Q: What does HSE06 give for tetragonal SnGe2 (I4_1/amd, tetragonal)?
A: The DOS within ~0.4 eV of E_F is 0.032 states/eV per atom.

Q: What does PBEsol give for lanthanum on the plutonium site (La_Pu) in hexagonal PuFe3B2 (P6/mmm, hexagonal) (dopant: La, 25%) (remark: doubtful)?
A: The DOS within ~0.4 eV of E_F is 1.221 states/eV per atom, the spin polarization near the Fermi level is 59.57 %, the total spin magnetic moment of the cell is 6.991 μ_B and the largest atomic spin magnetic moment is 4.145 μ_B.

Task: estimate the r²SCAN result for Ni3PdCu8Si4 (Immm).
Answer: DOS within ~0.4 eV of E_F 0.338 states/eV per atom and ΔH_mix relative to NiCu2Si (I4/mmm) and PdCu2Si (I4/mmm) 5.415 meV per atom

Task: estimate the HSE06 result for manganese on the bismuth site (Mn_Bi) in monoclinic La4BiAs2Se (P2/m, monoclinic) (substitution level 1/4).
Answer: DOS within ~0.4 eV of E_F 0.305 states/eV per atom, spin polarization near the Fermi level -11.78 %, total spin magnetic moment of the cell 6.032 μ_B and largest atomic spin magnetic moment 5.188 μ_B

Task: estimate the r2SCAN+SOC result for tetragonal Ta8Pd (I4/mmm, tetragonal).
Answer: DOS within ~0.4 eV of E_F 0.839 states/eV per atom

Task: estimate the GFN1-xTB (tight binding) result for a neutral O interstitial in Pt5S5Se4Te (P3m1) (45-atom cell).
Answer: DOS within ~0.4 eV of E_F 0.261 states/eV per atom

Q: What does PBEsol give for Ag substituting for Ge in hexagonal Mn3Ge (P63/mmc) (1 in 6)?
A: The DOS within ~0.4 eV of E_F is 1.281 states/eV per atom, the spin polarization near the Fermi level is 43.58 %, the total spin magnetic moment of the cell is 22.04 μ_B and the largest atomic spin magnetic moment is 1.436 μ_B.

Q: What does HSE06 give for calcium on the strontium site (Ca_Sr) in orthorhombic Sr2MgAg3Bi4 (C222, orthorhombic) (substitution level 1/6)?
A: The DOS within ~0.4 eV of E_F is 0.123 states/eV per atom.

Task: estimate the HSE06 result for trigonal ZrTi2N3 (P-3m1, trigonal).
Answer: DOS within ~0.4 eV of E_F 0.299 states/eV per atom

Q: What does HSE06 give for copper on the ruthenium site (Cu_Ru) in hexagonal RuIr3Co3 (P6_3/m, hexagonal) (substitution level 1/4)?
A: The DOS within ~0.4 eV of E_F is 0.426 states/eV per atom, the spin polarization near the Fermi level is 11.33 % and the largest atomic spin magnetic moment is 2.283 μ_B.

Q: What does r²SCAN give for phosphorus on the selenium site (P_Se) in tetragonal Zr3Zn4Se (I4/mcm, tetragonal) (substitution level 1/4)?
A: The DOS within ~0.4 eV of E_F is 0.465 states/eV per atom.

Q: What does v2-sregTM give for a neutral silver monovacancy (V_Ag) in tetragonal Ba2AgZn4Al3 (P-4m2, tetragonal) (supercell of 40 atoms)?
A: The DOS within ~0.4 eV of E_F is 0.527 states/eV per atom.

Q: What does HSE06 give for nickel on the gold site (Ni_Au) in delta-AuSn (substitution level 1/16) (remark: doubtful)?
A: The DOS within ~0.4 eV of E_F is 0.261 states/eV per atom.

Q: What does PBEsol give for neutral yttrium on the palladium site (Y_Pd) (4-fold site) in tetragonal Y2Pd3CuGa4 (P-4m2, tetragonal) (supercell of 30 atoms)?
A: The DOS within ~0.4 eV of E_F is 0.533 states/eV per atom.

Q: What does r²SCAN give for palladium on the molybdenum site (Pd_Mo) in orthorhombic MoP2 (Cmc2_1, orthorhombic) (substitution level 1/12)?
A: The DOS within ~0.4 eV of E_F is 0.209 states/eV per atom.

Task: estimate the LDA result for As substituting for S (site 3 of 3) in Ti2Pt2S3Se5 (Pm) (1 in 6).
Answer: DOS within ~0.4 eV of E_F 0.364 states/eV per atom

Q: What does r2SCAN+D3(BJ) give for a neutral platinum monovacancy (V_Pt) (site 2 of 3) in orthorhombic Pt5Cu6Zn (Immm, orthorhombic) (supercell of 36 atoms) (remark: doubtful: the average over energy may be far from the value at the Fermi level itself, and can even change the other way)?
A: The DOS within ~0.4 eV of E_F is 0.540 states/eV per atom.

Q: What does PBEsol give for substitutional rhenium (Re_Ag) in fcc Ag (substitution level 1/27) (remark: doubtful)?
A: The DOS within ~0.4 eV of E_F is 0.370 states/eV per atom, the total spin magnetic moment of the cell is 2.295 μ_B and the largest atomic spin magnetic moment is 1.631 μ_B.

Task: estimate the r2SCAN+rVV10 result for neutral silicon on the aluminum site (Si_Al) in trigonal YAlSi (P31m, trigonal) (supercell of 54 atoms).
Answer: DOS within ~0.4 eV of E_F 0.381 states/eV per atom

Q: What does r2SCAN+rVV10 give for iron on the platinum site (Fe_Pt) (next to 8 Co, 2 Nb and 2 Ti) in monoclinic Ti2NbCo6Pt3 (Pm, monoclinic) (substitution level 1/6)?
A: The DOS within ~0.4 eV of E_F is 0.559 states/eV per atom, the spin polarization near the Fermi level is -80.27 %, the total spin magnetic moment of the cell is 11.06 μ_B and the largest atomic spin magnetic moment is 2.371 μ_B.

Task: estimate the WC result for sodium on the aluminum site (Na_Al) in 2H Cu3Al martensite (dopant: Na, 25%).
Answer: DOS within ~0.4 eV of E_F 0.302 states/eV per atom

Task: estimate the HSE06 result for a neutral nickel monovacancy (V_Ni) in monoclinic NiCu7 (P2/m, monoclinic) (supercell of 32 atoms).
Answer: DOS within ~0.4 eV of E_F 0.270 states/eV per atom

Task: estimate the HISS result for a neutral nickel monovacancy (V_Ni) in tetragonal Ti2NiAl (I4/mmm, tetragonal) (supercell of 32 atoms).
Answer: DOS within ~0.4 eV of E_F 0.634 states/eV per atom

Task: estimate the r2SCAN+SOC result for a neutral molybdenum monovacancy (V_Mo) in tetragonal Ta6WMo (I4/mmm, tetragonal) (supercell of 32 atoms).
Answer: DOS within ~0.4 eV of E_F 1.047 states/eV per atom

Task: estimate the LDA result for monoclinic ZrNi2Al5 (C2/m, monoclinic).
Answer: DOS within ~0.4 eV of E_F 0.303 states/eV per atom

Q: What does MS-B86bl give for boron on the carbon site (B_C) in cubic Ti3AuC (Pm-3m, cubic) (substitution level 1/8)?
A: The DOS within ~0.4 eV of E_F is 0.558 states/eV per atom.

Task: estimate the HSE06 result for a neutral Ag-on-Al antisite (next to 4 Ag, 4 Al and 4 Mn) in Mn2AgAl3 (P4/mmm) (24-atom cell).
Answer: DOS within ~0.4 eV of E_F 0.291 states/eV per atom, spin polarization near the Fermi level -24.67 %, total spin magnetic moment of the cell 27.06 μ_B and largest atomic spin magnetic moment 3.714 μ_B

Task: estimate the HSEsol result for tetragonal TaNi (P4/mmm, tetragonal).
Answer: DOS within ~0.4 eV of E_F 0.727 states/eV per atom

Task: estimate the HSE06 result for neutral barium on the copper site (Ba_Cu) in tetragonal Ba2CuO2F2 (I4/mmm, tetragonal) (supercell of 35 atoms).
Answer: DOS within ~0.4 eV of E_F 0.059 states/eV per atom

Task: estimate the HSE06 result for C substituting for P in Ga2AlN2P (P63mc) (1 in 6).
Answer: DOS within ~0.4 eV of E_F 0.051 states/eV per atom

Task: estimate the mBEEF result for cubic SrCuGe (P2_13, cubic).
Answer: DOS within ~0.4 eV of E_F 0.457 states/eV per atom

Task: estimate the LDA+SOC result for Sc3Ru2In3 (P31m).
Answer: DOS within ~0.4 eV of E_F 0.725 states/eV per atom